DFT results

Formula; Space group; Theory; Result
Pd7As; No. 225; r2SCAN; "avg. Bader vol. (Pd) 14.9 Å³; avg. Bader vol. (As) 15.1 Å³"
Al5KS8; No. 12; r2SCAN; "avg. Bader vol. (K) 20.9 Å³; avg. Bader vol. (Al) 4.7 Å³; avg. Bader vol. (S) 27.5 Å³"
Fe3Ta; No. 160; r2SCAN; "avg. Bader vol. (Ta) 15.1 Å³; avg. Bader vol. (Fe) 12.5 Å³"
AuTh2; No. 140; r2SCAN; "avg. Bader vol. (Th) 28.9 Å³; avg. Bader vol. (Au) 26.0 Å³"